Calculated properties

MS-PBEl run on Hf2TiSe4Te2, neutral missing Se atom (site 2 of 4) in a sheet, supercell size: 27 atoms, reference: pure elements (remark: doubtful: it includes the strain energy of another functional's geometry) finished: defect formation energy = 2.80 eV
MS-B86bl run on KH3Cu2P2O8F2 (C2/m), neutral F interstitial, 36-atom cell, from the pure elements (remark: doubtful: it includes the strain energy of another functional's geometry) finished: defect formation energy = 0.01 eV
DFT (PBEsol) run on Mg2Cd2SeTe3 (R3m), neutral missing Te atom (site 3 of 3), supercell size: 32 atoms, reference: pure elements finished: defect formation energy = 2.66 eV
DFT (PBEsol) run on PrBi2O4I (P4/mmm), neutral Bi-on-I antisite, 32-atom cell, from the pure elements finished: defect formation energy = 2.12 eV
DFT (r2SCAN) run on Mg6Pt5Au (P2/m), neutral missing Pt atom (next to 8 Mg and 4 Pt), supercell size: 24 atoms, reference: pure elements finished: defect formation energy = 2.15 eV
hybrid DFT (HSE06) run on Ru2PtCuAl2 (Cmmm), neutral Ru-on-Cu antisite, supercell size: 24 atoms, reference: pure elements (remark: doubtful: it includes the strain energy of another functional's geometry) finished: defect formation energy = 0.22 eV
DFT (r2SCAN) run on Hf2ZrTiO8 (P-42m), neutral F interstitial, 24-atom cell, from the pure elements finished: defect formation energy = 0.57 eV
DFT (r2SCAN) run on WMoS2Te2, neutral missing W atom in a sheet, supercell size: 36 atoms, reference: pure elements finished: defect formation energy = 4.37 eV